- the gas-phase reaction [RhCl(CO)2]2 → 2 RhCl(CO)2: a collision-limit estimate on ωB97M-V//PBE0-D3(BJ) (remark: not checked against measurements) log10 of the upper-bound first-order rate constant (s⁻¹) in the high-pressure limit at 200 °C -7.1, log10 of the upper-bound first-order rate constant (s⁻¹) in the high-pressure limit at 300 °C -2.3, log10 of the upper-bound first-order rate constant (s⁻¹) in the high-pressure limit at 400 °C 1.1